1. (100) surface of LiF, ligand transfer F* + TaCl5 → Cl* + TaFCl4, which hands Cl to a top Li atom (originally bonded to 5 F), cell area 1.18 nm²: r2SCAN+rVV10 length of the new Cl-Li bond in the product 2.37 Å